Relaxed structures from a DFT study of the step O-H* + O-ZnEt* → (O)2Zn* + C2H6 (earlier: ZnEt2 binds at O-H and loses Et as C2H6) on amorphous InGaZnO4 with 6.9 OH per nm²

They can include metastable forms, forms that only their symmetry keeps from distorting, and reference structures, such as a clean host or a free molecule. Many lattices were held, and may come from another functional. Learned potentials proposed many of the starting structures, and made any amorphous part.

A slab (12 Ga, 12 H, 12 In, 55 O and 13 Zn atoms), relaxed in r2SCAN+rVV10 with the first 49 atoms held:
104
Lattice="10.829 0 0 0.3179 10.7511 0 0 0 22" pbc="T T F"
H 6.159 1.301 4.788
H 9.985 6.903 4.75
O 6.706 1.677 5.482
H 1.832 8.44 5.487
O 10.09 6.826 5.7
O 8.868 9.608 5.8
H 6.772 5.285 5.884
O 2.513 8.651 6.131
H 3.297 10.146 6.311
O 6.423 4.947 6.713
Zn 3.717 7.121 6.652
Zn 6.086 3.032 6.78
O 2.601 5.678 6.766
Zn 0.766 6.134 6.838
Ga 9.493 8.29 6.821
In 7.698 0.346 6.874
O 3.888 10.652 6.912
O 5.386 7.717 7.192
O 0.259 7.92 7.801
O 4.489 2.702 7.864
Ga 4.83 9.322 7.923
O 7.258 2.042 8.019
O 1.716 3.176 7.993
Zn 1.709 9.127 7.986
H 9.552 5.044 8.146
O 6.345 10.305 8.126
In 2.622 1.39 8.152
O 10.501 5.272 8.197
O 8.415 7.617 8.2
In 3.377 4.463 8.328
In 6.727 6.307 8.395
O 9.246 10.39 8.537
O 0.994 0.127 8.631
O 3.435 8.628 8.993
O 4.987 5.459 9.332
Ga 10.218 0.599 9.431
In 5.629 1.426 9.35
O 8.09 4.944 9.369
O 9.913 2.411 9.484
Zn 8.079 2.971 9.499
In 7.68 9.351 9.533
In 0.573 3.853 9.64
In 10.23 7.105 9.588
O 3.678 0.929 9.87
O 2.184 5.177 9.933
Zn 4.381 7.154 10.131
O 6.286 7.765 10.135
O 6.467 2.804 10.714
Zn 2.419 8.978 10.718
O 0.549 8.521 10.642
O 6.577 0.067 10.737
O 1.535 2.342 10.866
O 10.402 5.54 10.961
Zn 5.664 4.559 11.054
Ga 8.677 4.984 11.192
O 9.948 0.353 11.285
O 8.748 8.309 11.254
Ga 2.886 1.192 11.631
O 3.327 7.34 11.658
Ga 7.073 7.531 11.818
O 8.894 3.295 11.949
Ga 10.268 9.348 11.867
In 2.336 5.437 12.019
O 7.161 5.703 11.961
O 3.026 10.115 12.085
In 10.749 2.19 12.208
In 6.554 1.26 12.368
O 4.27 4.604 12.43
O 4.452 1.636 12.652
Zn 4.096 8.646 12.933
O 6.017 8.395 13.024
O 1.607 1.352 13.245
O 0.977 4.08 13.219
Ga 4.711 3.228 13.544
O 1.381 6.618 13.542
O 10.734 9.614 13.64
O 6.598 2.957 13.79
Ga 8.395 3.451 13.758
O 7.748 10.739 13.817
H 1.89 7.307 14.026
Zn 1.858 10.309 13.99
O 9.706 2.175 14.234
O 9.1 5.109 14.16
Ga 0.249 5.384 14.413
Zn 9.197 0.36 14.52
O 2.889 8.705 14.502
Ga 6.865 9.238 14.45
In 1.411 2.582 14.901
O 3.572 3.184 15.045
O 8.151 8.018 14.97
Zn 10.218 8.507 15.164
H 3.458 8.874 15.271
Ga 8.547 6.336 15.531
O 5.48 9.567 15.589
H 3.69 3.912 15.667
O 10.44 6.71 15.683
O 1.391 0.671 15.796
H 5.408 10.497 15.826
O 0.693 4.21 15.969
O 9.992 10.183 16.196
H 0.625 0.413 16.33
Zn 9.977 4.617 16.837
H 9.318 10.118 16.879
O 8.287 5.24 16.963

A slab (12 Ga, 12 H, 12 In, 55 O and 13 Zn atoms), relaxed in rev-vdW-DF2 with the first 49 atoms held:
104
Lattice="10.829 0 0 0.3179 10.7511 0 0 0 22" pbc="T T F"
H 6.159 1.301 4.788
H 9.985 6.903 4.75
O 6.706 1.677 5.482
H 1.832 8.44 5.487
O 10.09 6.826 5.7
O 8.868 9.608 5.8
H 6.772 5.285 5.884
O 2.513 8.651 6.131
H 3.297 10.146 6.311
O 6.423 4.947 6.713
Zn 3.717 7.121 6.652
Zn 6.086 3.032 6.78
O 2.601 5.678 6.766
Zn 0.766 6.134 6.838
Ga 9.493 8.29 6.821
In 7.698 0.346 6.874
O 3.888 10.652 6.912
O 5.386 7.717 7.192
O 0.259 7.92 7.801
O 4.489 2.702 7.864
Ga 4.83 9.322 7.923
O 7.258 2.042 8.019
O 1.716 3.176 7.993
Zn 1.709 9.127 7.986
H 9.552 5.044 8.146
O 6.345 10.305 8.126
In 2.622 1.39 8.152
O 10.501 5.272 8.197
O 8.415 7.617 8.2
In 3.377 4.463 8.328
In 6.727 6.307 8.395
O 9.246 10.39 8.537
O 0.994 0.127 8.631
O 3.435 8.628 8.993
O 4.987 5.459 9.332
Ga 10.218 0.599 9.431
In 5.629 1.426 9.35
O 8.09 4.944 9.369
O 9.913 2.411 9.484
Zn 8.079 2.971 9.499
In 7.68 9.351 9.533
In 0.573 3.853 9.64
In 10.23 7.105 9.588
O 3.678 0.929 9.87
O 2.184 5.177 9.933
Zn 4.381 7.154 10.131
O 6.286 7.765 10.135
O 6.467 2.804 10.714
Zn 2.419 8.978 10.718
O 0.544 8.523 10.664
O 6.548 0.05 10.763
O 1.538 2.356 10.916
O 10.414 5.536 10.984
Zn 5.647 4.558 11.071
Ga 8.676 4.982 11.214
O 9.936 0.357 11.305
O 8.746 8.306 11.277
Ga 2.899 1.191 11.656
O 3.318 7.325 11.665
Ga 7.068 7.536 11.847
Ga 10.271 9.349 11.915
O 8.892 3.295 12.009
O 7.153 5.696 11.992
In 2.311 5.425 12.051
O 3.031 10.105 12.105
In 10.751 2.185 12.27
In 6.565 1.251 12.404
O 4.269 4.616 12.475
O 4.456 1.635 12.699
Zn 4.096 8.614 12.953
O 6.019 8.365 13.097
O 1.611 1.335 13.313
O 0.979 4.08 13.301
Ga 4.708 3.236 13.602
O 1.367 6.641 13.591
O 10.719 9.617 13.705
Ga 8.395 3.464 13.834
O 6.599 2.938 13.855
O 7.717 10.713 13.894
H 1.917 7.304 14.094
Zn 1.871 10.287 14.061
O 9.708 2.175 14.315
O 9.09 5.124 14.27
Ga 0.263 5.397 14.51
Zn 9.154 0.367 14.607
O 2.916 8.677 14.555
Ga 6.833 9.21 14.559
In 1.427 2.561 14.991
O 3.603 3.173 15.14
O 8.132 8.017 15.143
Zn 10.208 8.513 15.251
H 3.519 8.861 15.31
Ga 8.55 6.321 15.691
O 5.438 9.531 15.708
H 3.716 3.92 15.755
O 10.456 6.718 15.801
O 1.445 0.643 15.901
H 5.356 10.475 15.931
O 0.731 4.207 16.077
O 10.022 10.211 16.29
H 0.641 0.388 16.405
Zn 10.006 4.564 16.97
H 9.352 10.14 16.991
O 8.315 5.203 17.129

A slab (12 Ga, 12 H, 12 In, 55 O and 13 Zn atoms), relaxed in PBEsol with the first 49 atoms held:
104
Lattice="10.829 0 0 0.3179 10.7511 0 0 0 22" pbc="T T F"
H 6.159 1.301 4.788
H 9.985 6.903 4.75
O 6.706 1.677 5.482
H 1.832 8.44 5.487
O 10.09 6.826 5.7
O 8.868 9.608 5.8
H 6.772 5.285 5.884
O 2.513 8.651 6.131
H 3.297 10.146 6.311
O 6.423 4.947 6.713
Zn 3.717 7.121 6.652
Zn 6.086 3.032 6.78
O 2.601 5.678 6.766
Zn 0.766 6.134 6.838
Ga 9.493 8.29 6.821
In 7.698 0.346 6.874
O 3.888 10.652 6.912
O 5.386 7.717 7.192
O 0.259 7.92 7.801
O 4.489 2.702 7.864
Ga 4.83 9.322 7.923
O 7.258 2.042 8.019
O 1.716 3.176 7.993
Zn 1.709 9.127 7.986
H 9.552 5.044 8.146
O 6.345 10.305 8.126
In 2.622 1.39 8.152
O 10.501 5.272 8.197
O 8.415 7.617 8.2
In 3.377 4.463 8.328
In 6.727 6.307 8.395
O 9.246 10.39 8.537
O 0.994 0.127 8.631
O 3.435 8.628 8.993
O 4.987 5.459 9.332
Ga 10.218 0.599 9.431
In 5.629 1.426 9.35
O 8.09 4.944 9.369
O 9.913 2.411 9.484
Zn 8.079 2.971 9.499
In 7.68 9.351 9.533
In 0.573 3.853 9.64
In 10.23 7.105 9.588
O 3.678 0.929 9.87
O 2.184 5.177 9.933
Zn 4.381 7.154 10.131
O 6.286 7.765 10.135
O 6.467 2.804 10.714
Zn 2.419 8.978 10.718
O 0.553 8.517 10.646
O 6.564 0.063 10.745
O 1.53 2.339 10.88
Zn 5.679 4.564 11.049
O 10.41 5.541 10.964
Ga 8.685 4.982 11.191
O 8.75 8.307 11.249
O 9.939 0.351 11.284
Ga 2.888 1.184 11.633
O 3.315 7.328 11.646
Ga 7.078 7.525 11.819
Ga 10.273 9.348 11.866
O 8.899 3.303 11.967
In 2.348 5.41 12.032
O 7.173 5.698 11.97
O 3.043 10.102 12.084
In 10.746 2.181 12.224
In 6.546 1.241 12.387
O 4.296 4.61 12.436
O 4.447 1.63 12.662
Zn 4.105 8.615 12.912
O 6.021 8.348 13.052
O 0.97 4.061 13.248
O 1.604 1.32 13.252
Ga 4.71 3.224 13.546
O 1.507 6.547 13.641
O 10.723 9.599 13.646
O 6.598 2.925 13.806
Ga 8.393 3.442 13.777
O 7.692 10.699 13.874
Zn 1.868 10.28 14.01
H 2.008 7.287 14.098
O 9.686 2.138 14.234
O 9.099 5.075 14.257
Zn 9.153 0.333 14.511
Ga 0.289 5.371 14.468
O 2.921 8.682 14.494
Ga 6.836 9.177 14.508
In 1.423 2.546 14.919
O 3.583 3.172 15.059
O 8.141 7.998 15.085
Zn 10.191 8.505 15.173
H 3.554 8.867 15.23
H 3.654 3.954 15.635
Ga 8.579 6.313 15.631
O 5.421 9.452 15.631
O 10.468 6.718 15.699
O 1.4 0.634 15.815
H 5.358 10.38 15.915
O 0.727 4.176 16.017
O 10.049 10.202 16.19
H 0.559 0.367 16.259
Zn 10.003 4.552 16.87
H 9.403 10.154 16.915
O 8.354 5.235 17.088
